Formula, Space group, System, Method, Result
Ta3Te2, I4/mmm, "sheet, 1 layer", r2SCAN+D3(BJ), formation energy -0.18 eV/atom
LaZrTe3, C2/m, -, r2SCAN, density of states within about 0.4 eV of the Fermi level 0.526 states/eV per atom